Calculations on Sc at the Zr position (Sc_Zr) in ZrNi4Zn [No. 216] (1/4 substitution) with PBEsol yield an electronic DOS in a window of about ±0.4 eV centered on the Fermi energy of 0.674 states/eV per atom.
Calculations on C at the N position (C_N) in TaMoN2 [No. 164] (25% C doping) with MS2 yield an electronic DOS in a window of about ±0.4 eV centered on the Fermi energy of 0.314 states/eV per atom.
With LDA, we obtain for CoNiSi4 [No. 123] an electronic DOS in a window of about ±0.4 eV centered on the Fermi energy of 0.193 states/eV per atom.
Calculations on CrNbO4 [I-4m2] with PBEsol yield an electronic DOS in a window of about ±0.4 eV centered on the Fermi energy of 0.128 states/eV per atom, a spin polarization ratio near the Fermi energy of 65.92 % and a highest spin moment of any atom of 2.362 μB.
Calculations on the (10-10) surface of α-Zr [P63/mmc] (8.3 Å film) with PBE yield an electronic DOS in a window of about ±0.4 eV centered on the Fermi energy of 1.679 states/eV per atom.
Calculations on a neutral La-on-Ru antisite in LaRu2As2 [I4/mmm] (25-atom cell) with r²SCAN yield an electronic DOS in a window of about ±0.4 eV centered on the Fermi energy of 0.470 states/eV per atom.
With PBEsol, we obtain for Al at the B position (Al_B) (site 3 of 3) in omega-tungsten diboride (12.5% Al doping) an electronic DOS in a window of about ±0.4 eV centered on the Fermi energy of 0.400 states/eV per atom.
Calculations on ordered TiGe0.5Si1.5 [No. 5] with PBEsol yield an electronic DOS in a window of about ±0.4 eV centered on the Fermi energy of 0.360 states/eV per atom.